SrB2F8 (P-3m1) by rev-vdW-DF2 => theoretical VBM–CBM gap 7.66 eV
tetragonal Tl₂MnSnTe₄ (I-42m) by TPSSh => theoretical VBM–CBM gap 1.03 eV
tetragonal Hf₃C₂ (P4/mbm), same cell size and shape as Hf₃B₂ by DFT-HSE06 => theoretical VBM–CBM gap 0.00 eV
In2Ga3As5 (Imm2), +3% biaxial strain in the (001) plane, other dimensions held by DFT-HSE06 => theoretical VBM–CBM gap 0.33 eV; vs lab value: Ga0.6In0.4As (alloy, F-43m): band gap = 0.9 eV (polycrystal, direct, n-type, extrapolated to 0 K, optical absorption)